DFT results

According to r2SCAN, PbSnS2 in P-1 (remark: doubtful: the cell's symmetry or starting geometry may have kept it from a lower structure) has a lattice constant a of 4.169 angstrom, a b of 7.217 angstrom and a unit-cell parameter c of 7.237 angstrom. At the r2SCAN+D3(BJ) level, As_Te (site 2 of 2) in Ga8Te2Se5S in P1 (1 in 4) shows a lattice constant a of 3.796 angstrom, a b of 6.580 angstrom, a unit-cell parameter c of 16.45 angstrom, a mean distance between the dopant and its 3 nearest neighbours of 2.400 angstrom and a lattice volume change on a per-atom basis of -2.555 %.